At the r2SCAN level, NaLi3Pt2Bi2 [Amm2] shows a density of 9.75 g/cc, an atomization energy per atom of 3.20 eV per atom and a total density of states (TDOS) at EF of 0.31 per eV per atom.

According to r2SCAN+rVV10, Mg2Cd2O3(OH)2 [P-3m1] has an E_form of -1.86 eV per atom.

According to PBE, M'-GdTaO4 has a modulus of rigidity of 64.3 GPa and a modulus of elasticity in tension of 167 GPa.

According to r2SCAN+rVV10, LiPbF3 [R-3c] has an E_form of -2.83 eV per atom.

According to r2SCAN+rVV10, Cs2PdBr4 [P4/mmm] (remark: the crystal is unstable) has an energy required to release solid Br of 0.66 eV per Br atom.

According to r2SCAN+U, MnCrF6 [P-1] has a volume of 11.9 Å³ per atom.

According to DFT (r2SCAN), jacobsite (MnFe2O4) (start: r²SCAN) has a starting DFT (r2SCAN) gap for G0W0 of 0.15 eV.

According to r2SCAN, karrooite (MgTi2O5) [Cmcm] has a bulk elastic modulus of 178 GPa. When it is measured, the bulk modulus is 158 GPa (karrooite (pseudobrookite type), disordered cations, K' fixed at 4, high-pressure X-ray diffraction).

According to HSE06, Cd5Te3Se2 [R3m] has a theoretical direct band gap of 1.05 eV.

At the r2SCAN+rVV10 level, TlAl3TeO8 [R-3m] shows a volume of 14.9 Å³ per atom.

At the r2SCAN level, LiEuAlO3 [Cc] shows an E_form of -2.91 eV per atom.

At the r2SCAN+U level, Fe3CrO6 [R32] shows an E_form of -1.86 eV per atom.